Computed values

HISS gives a Hf monovacancy (VHf) in m-hafnia (total magnetic moment 1 μB for q = -3 and 0 μB for q = -4) (remark: one charge is never the lowest (negative U); such values missed their lab check) a relaxation energy in charge state -3, from the equilibrium geometry of charge state -4 of 1.58 eV, a S (q = -3, from the q = -4 geometry) of 47, an effective harmonic phonon energy of the q = -3 potential energy curve in the -3/-4 configuration coordinate diagram of 30 meV, a relaxation energy in charge state -4, from the equilibrium geometry of charge state -3 of 1.75 eV, a S (q = -4, from the q = -3 geometry) of 50 and an effective harmonic phonon energy of the q = -4 potential energy curve in the -3/-4 configuration coordinate diagram of 31 meV.